Computed values

crystal; symmetry; system; functional; remark; result
Au3Sn; Pmmn, orthorhombic; -; optB88-vdW; -; density of states within about 0.2 eV of the Fermi level 0.246 states/eV per atom
NiPd2Zn; Fm-3m, cubic; -; WC; -; "density of states within about 0.2 eV of the Fermi level 1.055 states/eV per atom; mean Fermi velocity 1.840 10⁵ m/s; spin polarisation near the Fermi level -55.93 %; largest spin moment on one atom 0.425 μB"
ScCdPd4; F-43m, cubic; at the lattice parameters of ScCdNi4; mBEEF; -; density of states within about 0.2 eV of the Fermi level 0.292 states/eV per atom
GaB4P4Sb; Imm2, orthorhombic; -; optB88-vdW; -; density of states within about 0.2 eV of the Fermi level 0.025 states/eV per atom
TiTa3Si2; Fmm2, orthorhombic; biaxial ε∥ = +1%, (001) plane; DFT-PBEsol; -; "density of states within about 0.2 eV of the Fermi level 0.617 states/eV per atom; energy relative to the unstrained cell 4.015 meV/atom; mean in-plane stress, positive in tension 3.990 GPa"
CaAu2GaAl; I-4m2, tetragonal; at the lattice parameters of CaZn2GaAl; DFT-r2SCAN; -; "density of states within about 0.2 eV of the Fermi level 0.420 states/eV per atom; Drude plasma energy (mean over directions) 6.575 eV; Drude plasma energy (in the basal plane) 6.968 eV; Drude plasma energy (along c) 5.708 eV; resistivity times mean free path, ρλ (mean over directions) 9.908 10⁻¹⁶ Ω m²; resistivity times mean free path, ρλ (in the basal plane) 8.863 10⁻¹⁶ Ω m²"
PdNiSi2; P4/mmm, tetragonal; -; vdW-DF-cx; -; "density of states within about 0.2 eV of the Fermi level 0.381 states/eV per atom; mean Fermi velocity 6.285 10⁵ m/s"
YIr; P63/mmc, hexagonal; -; LDA+U+SOC; doubtful; density of states within about 0.2 eV of the Fermi level 0.776 states/eV per atom
AuGa; P-6m2, hexagonal; -; DFT-PBEsol; -; "density of states within about 0.2 eV of the Fermi level 0.286 states/eV per atom; mean Fermi velocity 11.40 10⁵ m/s; elastic constant C11 86.88 GPa; elastic constant C12 95.14 GPa; elastic constant C13 96.20 GPa; elastic constant C33 193.0 GPa"
BaIrSiO6; P312; -; DFT-PBEsol; -; "density of states within about 0.2 eV of the Fermi level 0.617 states/eV per atom; spin polarisation near the Fermi level 28.68 %; largest spin moment on one atom 0.566 μB"
Ga2PSb; P3m1; +1% uniaxial strain along [1-100], other dimensions held; DFT-PBEsol; -; "density of states within about 0.2 eV of the Fermi level 0.054 states/eV per atom; energy relative to the unstrained cell 0.846 meV/atom; uniaxial stress, positive in tension 1.107 GPa"
ZrIrZnIn; F-43m, cubic; +2% [110] uniaxial strain, lateral dimensions fixed; optB88-vdW; -; "density of states within about 0.2 eV of the Fermi level 0.296 states/eV per atom; mean Fermi velocity 2.814 10⁵ m/s; energy relative to the unstrained cell 4.449 meV/atom; uniaxial stress, positive in tension 3.701 GPa"
Ti4N; Pm-3m; -; MVS; -; density of states within about 0.2 eV of the Fermi level 0.949 states/eV per atom
YSc2N; R-3m, rhombohedral; -; DFT-PBEsol; -; "density of states within about 0.2 eV of the Fermi level 1.049 states/eV per atom; mean Fermi velocity 2.017 10⁵ m/s; shear modulus (Hill average) 36.97 GPa; Young's modulus (Hill average) 95.19 GPa; elastic constant C11 165.8 GPa; elastic constant C12 51.02 GPa"
TaNb2Rh3; P4/mmm, tetragonal; -; DFT-r2SCAN; -; density of states within about 0.2 eV of the Fermi level 0.773 states/eV per atom
PbSiGe6; I-4; +2% biaxial strain in the (001) plane; DFT-r2SCAN; -; "density of states within about 0.2 eV of the Fermi level 0.016 states/eV per atom; energy relative to the unstrained cell 6.957 meV/atom; mean in-plane stress, positive in tension 2.213 GPa"
vanadium diantimonide; I4/mcm, tetragonal; biaxial ε∥ = -3%, (110) plane; HISS; -; "density of states within about 0.2 eV of the Fermi level 0.350 states/eV per atom; energy relative to the unstrained cell 33.54 meV/atom; mean in-plane stress, positive in tension -9.874 GPa"
CoRh2Pt; I-4m2, tetragonal; at the lattice parameters of RuRh2Pt; HSEsol; -; "density of states within about 0.2 eV of the Fermi level 0.631 states/eV per atom; spin polarisation near the Fermi level 28.23 %; largest spin moment on one atom 2.453 μB"
Ba2Ag3In; Cm, monoclinic; -; DFT-HSE06; -; density of states within about 0.2 eV of the Fermi level 0.497 states/eV per atom
HfNbTa2C4; P2/m, monoclinic; -; v2-sregTM; -; density of states within about 0.2 eV of the Fermi level 0.324 states/eV per atom
PbGe2; P-3m1, trigonal; at the lattice parameters of SnGe2; v2-sregTM; -; density of states within about 0.2 eV of the Fermi level 0.115 states/eV per atom
HfAu5Al4; P4/mmm, tetragonal; -; DFT (LDA); -; density of states within about 0.2 eV of the Fermi level 0.401 states/eV per atom
Ir4Co; R-3m, rhombohedral; -; AM05; -; "density of states within about 0.2 eV of the Fermi level 1.037 states/eV per atom; spin polarisation near the Fermi level -12.20 %; largest spin moment on one atom 1.554 μB"
Ta2W2CN3; Pmm2, orthorhombic; -; OFR2; -; density of states within about 0.2 eV of the Fermi level 0.316 states/eV per atom
NiSn; P6/mmm; -; DFT-HSE06; -; density of states within about 0.2 eV of the Fermi level 0.479 states/eV per atom
ZrPt2S2Te4; P3m1; at 1.5 GPa; M06-SX; -; density of states within about 0.2 eV of the Fermi level 0.159 states/eV per atom
AgAuCuSbSe4; P222, orthorhombic; at the lattice parameters of AgAuCuSbTe4; MGGAC; -; density of states within about 0.2 eV of the Fermi level 0.896 states/eV per atom
TiVInC; P-6m2, hexagonal; -; r2SCAN+SOC; -; density of states within about 0.2 eV of the Fermi level 0.618 states/eV per atom
Ti3Cu; Fm-3m, cubic; at the lattice parameters of Ti3Ir; DFT-r2SCAN; doubtful: the cells may be in different spin or electronic states, so their differences needn't come from the stated change; "density of states within about 0.2 eV of the Fermi level 1.010 states/eV per atom; mean Fermi velocity 2.022 10⁵ m/s"
Cu2CdPbS2Se2; C2, monoclinic; +1.2% [010]/[100] shear strain; r2SCAN+SOC; -; density of states within about 0.2 eV of the Fermi level 0.211 states/eV per atom
Ti2NbV2Fe; C2/m; -4.5% biaxial strain in the (100) plane; optB86b-vdW; -; density of states within about 0.2 eV of the Fermi level 0.919 states/eV per atom
CdZn2WAs4; I-42m, tetragonal; -; DFT-HSE06; -; density of states within about 0.2 eV of the Fermi level 0.066 states/eV per atom